DFT results

When the gas-phase oxidative addition of HI to Ni(PF₃)₃ to form NiHI(PF₃)₃ is calculated with ωB97X-D3(BJ) (remark: the path may end in a higher isomer of the product), the Hirshfeld charge on the Ni in the product is -0.18 e.

When the gas-phase oxidative addition Ni(PF3)3 + Si2H6 → Ni(SiH3)2(PF3)3 is calculated with ωB97X-D3(BJ), the Hirshfeld charge on the Ni in the product is -0.25 e.